First-principles data

a Sr₅AgO₆(010) slab (space group #12) (5.3 Å slab) was studied in DFT (PBEsol), where its vacuum work function equals 2.01 eV.
Within WC, a Cr₂FeAl(110) slab (space group #216) (6.0 Å slab) (remark: doubtful) is found to have a net magnetization of 0.54 Bohr magnetons per atom.
A neutral Li antisite on the Pb site (LiPb) in β-LiPb (space group #221) (32-atom host supercell, Pb-rich regime) was studied in hybrid DFT (HSE06) (remark: doubtful: it includes the strain energy of another functional's geometry), where its formation energy equals 0.59 eV.
P substituting for S (PS) (site 1 of 3) in MoReS₃Te (space group #6) (dopant: P, 16.7%) was studied in r2SCAN+D3(BJ), where its unit-cell edge length a equals 5.529 Å, its b-axis length equals 3.322 Å, its unit-cell edge length c equals 6.675 Å, its average distance from the dopant site to its 3 nearest neighbors equals 2.427 Å and its relative change in mean atomic volume equals 0.348 %.
Within DFT (PBEsol), a Nb₂SC MAX phase(112̄0) slab (space group #194) (6.5 Å slab) is found to have a mean density of states in a window of roughly ±0.2 eV centred on EF of 0.807 states/eV per atom.
The (010) surface of In2Al2PSb3 (space group Cm) (4.4 Å film) was studied in DFT (LDA), where its ionisation energy equals 5.33 eV.
an Y₂Pt₆Si(0001) slab (space group #166) (17.3 Å slab) was studied in AM05, where its calculated band-gap energy equals 0.00 eV.
S substituting for O (SO) (site 1 of 2) in orthorhombic caesium dihydrogen arsenate (1/16 substitution) was studied in hybrid DFT (HSE06), where its unit-cell edge length a equals 11.85 Å, its b-axis length equals 11.48 Å, its unit-cell edge length c equals 8.081 Å, its d_avg (doped site to nearest atom) equals 2.042 Å and its relative change in mean atomic volume equals 4.657 %.
a Mg₂Cu(010) slab (space group #70) (6.7 Å slab) was studied in PET-OMat-S (machine-learned potential), where its surface energy equals 0.95 J/m².
Within optB88-vdW, a neutral Hg antisite on the Tl site (HgTl) in HgTl₂F₂ (space group #139) (25-atom host supercell, chemical potentials taken from the elemental phases) (remark: doubtful: it includes the strain energy of another functional's geometry) is found to have a formation energy of 1.77 eV.
Co₃Ag (space group #187) was studied in DFT (r2SCAN) (remark: without LO-TO splitting), where its highest phonon wavenumber at q = 0 (without LO–TO splitting) equals 292 cm^-1.
An ultrathin sheet of InGaSeTe was studied in hybrid DFT (HSE06) (remark: doubtful), where its ionisation energy equals 5.86 eV.
Within r2SCAN+D3(BJ), Cd substituting for Zn (CdZn) (next to 2 Br and 2 Cl) in Zn₂Cl₃Br (space group #25) (1/8 substitution) is found to have a substitutional energy of 0.25 eV.
A neutral Na vacancy in Na2Ga2GeSe6 (space group Fdd2) (44-atom cell) was studied in DD-RSH-CAM (remark: doubtful), where its calculated maximum gap around the Fermi energy equals 1.805 eV.
Within vdW-DF3-opt2, Ge2SbAsF10 (space group P1) is found to have an atomic volume of 15.9 Å³/atom.
Within DFT (r2SCAN), N substituting for P (NP) (site 3 of 3) in Ga₈P₇As (space group #146) (1/14 substitution) is found to have a unit-cell edge length a of 9.396 Å, a unit-cell edge length c of 11.55 Å, an average distance from the dopant site to its 4 nearest neighbors of 2.062 Å and a relative change in mean atomic volume of -3.159 %.
A neutral Si vacancy (VSi) (site 6 of 6) in Sn₂Si₆C₅Ge₃ (space group #6) (cell size N_atoms = 32) was studied in DFT (PBEsol), where its mean density of states in a window of roughly ±0.4 eV centred on EF equals 0.155 states/eV per atom.
Within r2SCAN+SOC, a neutral Te antisite on the Zn site (TeZn) in CdZnSeTe (space group #24) (32-atom host supercell, chemical potentials taken from the elemental phases) (remark: doubtful: it includes the strain energy of another functional's geometry) is found to have a formation energy of 2.97 eV.
Hf substituting for Nb (HfNb) (next to 3 S and 3 Se) in Li₂Nb₂Se₃S (space group #156) (1/8 substitution) was studied in DFT (PBEsol), where its calculated maximum gap around the Fermi energy equals 0.488 eV and its calculated gap between the highest occupied and lowest unoccupied levels equals 0.000 eV.
Pd substituting for Ru (PdRu) in Mo₂RuAl₅ (space group #123) (1/4 substitution) was studied in DFT (r2SCAN), where its mean density of states in a window of roughly ±0.4 eV centred on EF equals 0.551 states/eV per atom.
Within r2SCAN+D3(BJ), a neutral Ca vacancy (VCa) in CaZnSi (space group #194) (cell size N_atoms = 54) (remark: doubtful) is found to have a mean density of states in a window of roughly ±0.4 eV centred on EF of 0.192 states/eV per atom.
Zn₂Cd₄S₅Se (space group #1) was studied in SG4, where its harmonic average of the effective mass of holes over crystal directions equals 0.292 m0 and its formation energy referenced to the C222 phases of Zn₆S₅Se and Cd₆S₅Se equals 6.655 meV atom⁻¹.
A neutral Ag antisite on the In site (AgIn) (4-fold site) in Sr₂Ag₄In₃Al (space group #115) (30-atom host supercell, chemical potentials taken from the elemental phases) was studied in hybrid DFT (HSE06) (remark: doubtful: it includes the strain energy of another functional's geometry), where its formation energy equals 0.42 eV.
Within DFT (r2SCAN), the (010) surface of Zr2CoGa (space group P21/m) (11.3 Å film) is found to have an average nearest-neighbor distance ⟨dNN⟩ of 2.494 Å, a distance between the top and bottom atomic planes of the slab of 9.877 Å and a min. internuclear distance of 2.417 Å.